Within LAK ΔSCF on r2SCAN geometries, a Ga atom (neighbours O at 1.81, 1.86, 1.87 and 1.90 Å; nearest metal Ga at 3.09 Å) in amorphous indium gallium zinc oxide with an atomic ratio of In:Ga:Zn = 1:3:2 (non-defective cell, melt-quench realization 6) (remark: not checked against measurements; a learned potential made the glass) is found to have a Ga 2p core-level shift (CLS) from the mean Ga binding energy in the pristine film of -0.06 eV.
A metal with a share of the trapped electrons at an O vacancy (charge 0) in amorphous indium gallium zinc oxide with an atomic ratio of In:Ga:Zn = 3:2:1 was studied in r2SCAN ΔSCF (remark: not checked against measurements; a learned potential made the glass; some sites aren't minima in HSE06; some sites include a lasting rearrangement of the glass), where its mean Ga 2p core-level binding-energy shift over 19 Ga sites (relative to the Ga mean in the defect-free film) equals -0.47 eV, its lowest Ga 2p binding energy shift among 19 Ga sites with respect to the Ga average in the defect-free film equals -0.77 eV, its Ga 2p BE shift vs. the defect-free film's Ga mean (highest of 19 sites occupied by Ga) equals -0.01 eV and its site-to-site variation (1σ) in the Ga 2p core-level shift across the 19 sites where the atom in question is Ga equals 0.20 eV.
A Ga atom (with a share of the trapped electrons; neighbours O at 1.87, 1.91 and 1.94 Å; nearest metal Ga at 2.39 Å; 4.64 Å from the defect) at interstitial H (charge -1; as a hydroxyl; nearest metals Ga at 2.3 Å, Zn at 2.5 Å, In at 2.6 Å, Ga at 3.1 Å and In at 3.1 Å) in amorphous indium gallium zinc oxide with an atomic ratio of In:Ga:Zn = 2:3:1 was studied in HSE06 ΔSCF on r2SCAN geometries (remark: not checked against measurements; a learned potential made the glass; metals trap two of the electrons, and in HSE06 such forms are almost never as stable as charge +1; includes a lasting rearrangement of the glass; without the cell's charged background, about 0.2 eV higher per unit of positive charge), where its Ga 2p core-level shift (CLS) from the mean Ga binding energy in the pristine film equals -0.31 eV.
A Ga atom (neighbours O at 1.81, 1.82, 1.85 and 1.87 Å; nearest metal Zn at 3.10 Å) in amorphous indium gallium zinc oxide with an atomic ratio of In:Ga:Zn = 1:1:4 (non-defective cell, melt-quench realization 6) was studied in LAK ΔSCF on r2SCAN geometries (remark: not checked against measurements; a learned potential made the glass), where its Ga 2p core-level shift (CLS) from the mean Ga binding energy in the pristine film equals -0.41 eV.
Within HSE06 ΔSCF on r2SCAN geometries, a Ga atom (neighbours O at 1.82, 1.83, 1.83 and 1.94 Å; nearest metal In at 3.06 Å; 3.17 Å from the defect) at interstitial H (charge +1; as a hydroxyl; nearest metals Ga at 2.5 Å, In at 2.5 Å, Ga at 2.7 Å, In at 2.7 Å and Ga at 3.0 Å) in amorphous InGaO_x (In/Ga = 3/1) (remark: not checked against measurements; a learned potential made the glass; includes a lasting rearrangement of the glass; without the cell's charged background, about 0.2 eV higher per unit of positive charge) is found to have a Ga 2p core-level shift (CLS) from the mean Ga binding energy in the pristine film of 0.09 eV.
A Ga atom (neighbours O at 1.84 and 1.88 Å; H at 1.56 and 1.67 Å; nearest metal Zn at 2.93 Å; 1.55 Å from the defect) at an O vacancy holding two H (charge 0; as two H on metals; the missing O was bonded to 1 In, 1 Ga and 2 Zn; nearest metals Ga at 1.6 Å, Zn at 1.9 Å, In at 2.5 Å, Zn at 2.7 Å and Zn at 3.4 Å) in amorphous indium gallium zinc oxide with an atomic ratio of In:Ga:Zn = 4:2:3 was studied in HSE06 ΔSCF on r2SCAN geometries (remark: not checked against measurements; a learned potential made the glass), where its Ga 2p core-level shift (CLS) from the mean Ga binding energy in the pristine film equals -0.10 eV.
A Ga atom (with a share of the trapped electrons; neighbours O at 1.88, 1.89 and 1.96 Å; nearest metal Ga at 2.39 Å; 1.73 Å from the defect) at an O vacancy with one H 3.7 Å away (charge -1; as H on metal; the missing O was bonded to 1 Ga and 3 Zn; the metals nearest to the vacant site are Ga at 1.3 Å, Ga at 1.7 Å, Zn at 2.3 Å, Zn at 3.3 Å and Zn at 3.4 Å) in amorphous indium gallium zinc oxide with an atomic ratio of In:Ga:Zn = 1:3:6 was studied in r2SCAN ΔSCF (remark: not checked against measurements; a learned potential made the glass; metals trap two of the electrons, and in HSE06 such forms are almost never as stable as charge +1; without the cell's charged background, about 0.2 eV higher per unit of positive charge), where its Ga 2p core-level shift (CLS) from the mean Ga binding energy in the pristine film equals -0.13 eV.
Within HSE06 ΔSCF on r2SCAN geometries, a complex of a boron atom occupying an aluminum lattice site and a gallium atom occupying an aluminum lattice site in AlN (charge 0, atom: Ga with 4 N at 1.92 to 1.99 Å, part of the defect) (remark: such values missed their lab check, which had only other elements) is found to have a Ga 2p core-level shift with respect to Ga_Al in the 0 charge state of 0.00 eV.